Calculated properties

Calculations on HBr-covered AlN(10-10) (9.7 HBr/nm², initially bare) (0.93 nm² slab cell) with HSE06//r2SCAN+rVV10 (remark: a rebuilt layer, which a real surface needn't reach) yield a valence-band maximum (VBM) of the upper half-slab on the absolute vacuum scale of -8.20 eV and a conduction band edge of the slab's upper half on the absolute (vacuum) scale of -3.41 eV.

Calculations on a rearranged form of bare β-Si3N4(0001), after replacing 1.3 N per nm² by 3 F each (1.50 nm² cell) with r2SCAN+rVV10 (remark: a rebuilt layer, which a real surface needn't reach) yield a valence-band maximum (VBM) of the upper half-slab on the absolute vacuum scale of -6.91 eV and a conduction band edge of the slab's upper half on the absolute (vacuum) scale of -3.69 eV.

With r2SCAN+rVV10, we obtain for the initially bare amorphous Al2O3 surface at an adsorbed HF coverage of 2.7 nm⁻² (1.11 nm² slab cell) (remark: a rebuilt layer, which a real surface needn't reach; one patch of a glass that a learned potential made) a valence-band maximum (VBM) of the upper half-slab on the absolute vacuum scale of -7.79 eV and a conduction band edge of the slab's upper half on the absolute (vacuum) scale of -3.37 eV.

Calculations on initially bare Si0.5Ge0.5(100), with buckled dimers (p(2×2)), after adsorbing 4.9 Br per nm² (1.23 nm² cell) with r2SCAN+rVV10 (remark: one random arrangement of the alloy; this method missed its lab check on level shifts) yield a valence-band maximum (VBM) of the upper half-slab on the absolute vacuum scale of -5.91 eV and a conduction band edge of the slab's upper half on the absolute (vacuum) scale of -5.27 eV.

Calculations on HCl-covered GaN(10-10) (6.1 HCl/nm², initially bare) (0.99 nm² slab cell) with r2SCAN+rVV10 yield a valence-band maximum (VBM) of the upper half-slab on the absolute vacuum scale of -7.07 eV and a conduction band edge of the slab's upper half on the absolute (vacuum) scale of -4.17 eV.

With HSE06//r2SCAN+rVV10, we obtain for OH-covered m-ZrO2(-111) with 4.5 nm⁻² bridge-bonded OH (1.33 nm² slab cell) a valence-band maximum (VBM) of the upper half-slab on the absolute vacuum scale of -7.20 eV and a conduction band edge of the slab's upper half on the absolute (vacuum) scale of -1.72 eV.

With HSE06//r2SCAN+rVV10, we obtain for initially bare α-quartz SiO2(0001), closed by siloxane bridges, after adsorbing 7.0 HF per nm² (1.44 nm² cell) (remark: a rebuilt layer, which a real surface needn't reach) a valence-band maximum (VBM) of the upper half-slab on the absolute vacuum scale of -9.29 eV and a conduction band edge of the slab's upper half on the absolute (vacuum) scale of -1.28 eV.

With HSE06//r2SCAN+rVV10, we obtain for initially clean monoclinic HfO2(-111) with 10.7 HBr per nm² adsorbed (1.31 nm² slab cell) (remark: a rebuilt layer, which a real surface needn't reach) a valence-band maximum (VBM) of the upper half-slab on the absolute vacuum scale of -7.91 eV and a conduction band edge of the slab's upper half on the absolute (vacuum) scale of -3.42 eV.

With r2SCAN+rVV10, we obtain for an initially adsorbate-free β-Ga2O3(010) surface in a rearranged configuration, at an adsorbed HBr loading of 10.2/nm² (1.37 nm² slab cell) (remark: a rebuilt layer, which a real surface needn't reach) a valence-band maximum (VBM) of the upper half-slab on the absolute vacuum scale of -7.58 eV and a conduction band edge of the slab's upper half on the absolute (vacuum) scale of -4.26 eV.